[r2SCAN+U] La2TiVO6 (P2_1/c), at 300 K: phonon thermal conductivity (κ_ph) = 4.8 W/m·K, isotopically pure κ_ph = 4.8 W/m·K, lattice thermal conductivity κ_L for 100 nm grains = 2.9 W/m·K, thermal diffusivity due to phonons = 1.8 mm²/s, volumetric heat capacity at constant volume = 2.68 MJ/(m³ K), heat-capacity-weighted anharmonic phonon linewidth as a percentage of frequency = 2.5
[r2SCAN] perovskite copper selenite (Pnma), at 600 K: phonon thermal conductivity (κ_ph) = 2.7 W/m·K, isotopically pure κ_ph = 2.7 W/m·K, lattice thermal conductivity κ_L for 100 nm grains = 2.3 W/m·K, thermal diffusivity due to phonons = 0.82 mm²/s, volumetric heat capacity at constant volume = 3.26 MJ/(m³ K), heat-capacity-weighted anharmonic phonon linewidth as a percentage of frequency = 4.6
[r2SCAN+U] MnSnTeO6 (P321), at 600 K: a-axis phonon thermal conductivity κ_ph = 4.0 W/m·K, b-direction phonon thermal conductivity k_ph = 4.0 W/m·K, lattice thermal conductivity along the c axis = 3.6 W/m·K
[r2SCAN] ThNF (thorium nitride fluoride) (R-3m), at 300 K: a-axis phonon thermal conductivity κ_ph = 10 W/m·K, b-direction phonon thermal conductivity k_ph = 10 W/m·K, lattice thermal conductivity along the c axis = 4.7 W/m·K
[r2SCAN] Na2Dy2B2TeO10 (P2_1/c), at 600 K: phonon thermal conductivity (κ_ph) = 1.8 W/m·K, isotopically pure κ_ph = 1.9 W/m·K, lattice thermal conductivity κ_L for 100 nm grains = 1.6 W/m·K, thermal diffusivity due to phonons = 0.60 mm²/s, volumetric heat capacity at constant volume = 3.04 MJ/(m³ K), heat-capacity-weighted anharmonic phonon linewidth as a percentage of frequency = 5.4
[r2SCAN+rVV10] LiCaBi (Pnma), at 300 K: a-axis phonon thermal conductivity κ_ph = 3.7 W/m·K, b-direction phonon thermal conductivity k_ph = 3.6 W/m·K, lattice thermal conductivity along the c axis = 2.7 W/m·K
[r2SCAN] Cu2MnSiS4 (I-42m), at 600 K: a-axis phonon thermal conductivity κ_ph = 2.6 W/m·K, b-direction phonon thermal conductivity k_ph = 2.6 W/m·K, lattice thermal conductivity along the c axis = 2.3 W/m·K
[r2SCAN] ordered Sr0.5Ca0.5F2 (P4/mmm), at 600 K: phonon thermal conductivity (κ_ph) = 2.9 W/m·K, isotopically pure κ_ph = 2.9 W/m·K, lattice thermal conductivity κ_L for 100 nm grains = 2.4 W/m·K, thermal diffusivity due to phonons = 1.1 mm²/s, volumetric heat capacity at constant volume = 2.72 MJ/(m³ K), heat-capacity-weighted anharmonic phonon linewidth as a percentage of frequency = 7.8
[r2SCAN] Mg3Nb6O11 (P-3m1), at 300 K: a-axis phonon thermal conductivity κ_ph = 19 W/m·K, b-direction phonon thermal conductivity k_ph = 19 W/m·K, lattice thermal conductivity along the c axis = 16 W/m·K
[r2SCAN+U] MgCrV(PO4)2F2 (P-1), at 300 K: a-axis phonon thermal conductivity κ_ph = 7.4 W/m·K, b-direction phonon thermal conductivity k_ph = 11 W/m·K, lattice thermal conductivity along the c axis = 6.6 W/m·K
[r2SCAN] La3BeVS7 (P6_3), at 600 K: phonon thermal conductivity (κ_ph) = 0.97 W/m·K, isotopically pure κ_ph = 0.97 W/m·K, lattice thermal conductivity κ_L for 100 nm grains = 0.84 W/m·K, thermal diffusivity due to phonons = 0.54 mm²/s, volumetric heat capacity at constant volume = 1.80 MJ/(m³ K), heat-capacity-weighted anharmonic phonon linewidth as a percentage of frequency = 4.2
[r2SCAN+rVV10] ordered BaTe0.25Se0.75 (Pmmm), at 300 K: a-axis phonon thermal conductivity κ_ph = 4.7 W/m·K, b-direction phonon thermal conductivity k_ph = 4.8 W/m·K, lattice thermal conductivity along the c axis = 4.5 W/m·K
[r2SCAN] MnGa2S4 (manganese thiogallate) (I-4), at 300 K: phonon thermal conductivity (κ_ph) = 12 W/m·K, isotopically pure κ_ph = 12 W/m·K, lattice thermal conductivity κ_L for 100 nm grains = 5.3 W/m·K, thermal diffusivity due to phonons = 6.9 mm²/s, volumetric heat capacity at constant volume = 1.69 MJ/(m³ K), heat-capacity-weighted anharmonic phonon linewidth as a percentage of frequency = 0.94
[r2SCAN] Ca3UO6 (tricalcium uranate) (R-3), at 300 K: a-axis phonon thermal conductivity κ_ph = 6.3 W/m·K, b-direction phonon thermal conductivity k_ph = 6.3 W/m·K, lattice thermal conductivity along the c axis = 6.0 W/m·K
[r2SCAN] KAl(CO3)2 (R-3), at 300 K: a-axis phonon thermal conductivity κ_ph = 7.2 W/m·K, b-direction phonon thermal conductivity k_ph = 7.2 W/m·K, lattice thermal conductivity along the c axis = 1.7 W/m·K
[r2SCAN+rVV10] Ba3Si2P4 (C2/c), at 600 K: a-axis phonon thermal conductivity κ_ph = 0.69 W/m·K, b-direction phonon thermal conductivity k_ph = 0.66 W/m·K, lattice thermal conductivity along the c axis = 0.65 W/m·K
[r2SCAN] Sr4Hf3SnO12 (P-1), at 600 K: phonon thermal conductivity (κ_ph) = 2.4 W/m·K, isotopically pure κ_ph = 2.4 W/m·K, lattice thermal conductivity κ_L for 100 nm grains = 2.1 W/m·K, thermal diffusivity due to phonons = 0.84 mm²/s, volumetric heat capacity at constant volume = 2.88 MJ/(m³ K), heat-capacity-weighted anharmonic phonon linewidth as a percentage of frequency = 5.9
[r2SCAN+rVV10] AgIn4AlSe8 (P-42m), at 300 K: a-axis phonon thermal conductivity κ_ph = 2.1 W/m·K, b-direction phonon thermal conductivity k_ph = 2.1 W/m·K, lattice thermal conductivity along the c axis = 0.85 W/m·K
[r2SCAN] HfZrGe2O8 (I-4m2), at 300 K: phonon thermal conductivity (κ_ph) = 11 W/m·K, isotopically pure κ_ph = 12 W/m·K, lattice thermal conductivity κ_L for 100 nm grains = 7.3 W/m·K, thermal diffusivity due to phonons = 4.4 mm²/s, volumetric heat capacity at constant volume = 2.58 MJ/(m³ K), heat-capacity-weighted anharmonic phonon linewidth as a percentage of frequency = 1.4
[r2SCAN+U] Ni-diopside (CaNiSi2O6), at 300 K: a-axis phonon thermal conductivity κ_ph = 6.9 W/m·K, b-direction phonon thermal conductivity k_ph = 5.9 W/m·K, lattice thermal conductivity along the c axis = 10 W/m·K
[r2SCAN] Sr2CaO3 (Fddd), at 600 K: a-axis phonon thermal conductivity κ_ph = 3.1 W/m·K, b-direction phonon thermal conductivity k_ph = 3.3 W/m·K, lattice thermal conductivity along the c axis = 3.0 W/m·K
[r2SCAN] orthorhombic ZnSiN2 (Pna21), at 300 K: phonon thermal conductivity (κ_ph) = 54 W/m·K, isotopically pure κ_ph = 56 W/m·K, lattice thermal conductivity κ_L for 100 nm grains = 10 W/m·K, thermal diffusivity due to phonons = 21 mm²/s, volumetric heat capacity at constant volume = 2.55 MJ/(m³ K), heat-capacity-weighted anharmonic phonon linewidth as a percentage of frequency = 0.75
[r2SCAN] Zn2TaN3 (Cmc2_1), at 600 K: a-axis phonon thermal conductivity κ_ph = 9.9 W/m·K, b-direction phonon thermal conductivity k_ph = 10 W/m·K, lattice thermal conductivity along the c axis = 12 W/m·K
[r2SCAN+rVV10] Mg2In2Te5 (P-3m1), at 300 K: phonon thermal conductivity (κ_ph) = 1.7 W/m·K, isotopically pure κ_ph = 1.7 W/m·K, lattice thermal conductivity κ_L for 100 nm grains = 1.2 W/m·K, thermal diffusivity due to phonons = 1.3 mm²/s, volumetric heat capacity at constant volume = 1.24 MJ/(m³ K), heat-capacity-weighted anharmonic phonon linewidth as a percentage of frequency = 5.2
[r2SCAN+U] Rb2NaFeF6 (Fm-3m), at 300 K: phonon thermal conductivity (κ_ph) = 1.8 W/m·K, isotopically pure κ_ph = 1.8 W/m·K, lattice thermal conductivity κ_L for 100 nm grains = 1.5 W/m·K, thermal diffusivity due to phonons = 0.75 mm²/s, volumetric heat capacity at constant volume = 2.45 MJ/(m³ K), heat-capacity-weighted anharmonic phonon linewidth as a percentage of frequency = 5.3
[r2SCAN+rVV10] WMo3Te2Se6 (P-6m2), at 300 K: a-axis phonon thermal conductivity κ_ph = 41 W/m·K, b-direction phonon thermal conductivity k_ph = 41 W/m·K, lattice thermal conductivity along the c axis = 0.97 W/m·K
[r2SCAN+U] CuCo2(AsO4)2 (P-1), at 300 K: a-axis phonon thermal conductivity κ_ph = 9.0 W/m·K, b-direction phonon thermal conductivity k_ph = 7.7 W/m·K, lattice thermal conductivity along the c axis = 6.5 W/m·K
[r2SCAN] Mg2PN3 (Cmc21), at 300 K: a-axis phonon thermal conductivity κ_ph = 23 W/m·K, b-direction phonon thermal conductivity k_ph = 29 W/m·K, lattice thermal conductivity along the c axis = 32 W/m·K
[r2SCAN] Cu2GaBSe4 (I-4), at 300 K: phonon thermal conductivity (κ_ph) = 5.4 W/m·K, isotopically pure κ_ph = 5.5 W/m·K, lattice thermal conductivity κ_L for 100 nm grains = 2.6 W/m·K, thermal diffusivity due to phonons = 2.8 mm²/s, volumetric heat capacity at constant volume = 1.94 MJ/(m³ K), heat-capacity-weighted anharmonic phonon linewidth as a percentage of frequency = 1.9
[r2SCAN] NaY3SiS7 (P6_3), at 300 K: a-axis phonon thermal conductivity κ_ph = 1.8 W/m·K, b-direction phonon thermal conductivity k_ph = 1.8 W/m·K, lattice thermal conductivity along the c axis = 2.4 W/m·K
[r2SCAN] SrZnO2 (strontium zinc oxide) (Pnma), at 600 K: a-axis phonon thermal conductivity κ_ph = 2.7 W/m·K, b-direction phonon thermal conductivity k_ph = 3.2 W/m·K, lattice thermal conductivity along the c axis = 2.1 W/m·K
[r2SCAN] TiGe2O6 (C2/c), at 600 K: phonon thermal conductivity (κ_ph) = 1.9 W/m·K, isotopically pure κ_ph = 1.9 W/m·K, lattice thermal conductivity κ_L for 100 nm grains = 1.8 W/m·K, thermal diffusivity due to phonons = 0.64 mm²/s, volumetric heat capacity at constant volume = 2.89 MJ/(m³ K), heat-capacity-weighted anharmonic phonon linewidth as a percentage of frequency = 6.8